Simulation summary

Calculations on orthorhombic Bi2 Hf1 Mg1 O8 (space group #44) with G0W0 from r2SCAN (with r2SCAN's spin-orbit coupling added) yield a minimum vertical band gap from one-shot GW with spin-orbit coupling of 1.45 eV and a theoretical ΔEg (direct minus fundamental, SOC-corrected G0W0) of 0.00 eV.

Calculations on rhombohedral Cs1 Sb1 Te2 (space group #166) with G0W0 from r2SCAN (with r2SCAN's spin-orbit coupling added) yield a minimum vertical band gap from one-shot GW with spin-orbit coupling of 1.54 eV and a theoretical ΔEg (direct minus fundamental, SOC-corrected G0W0) of 0.42 eV.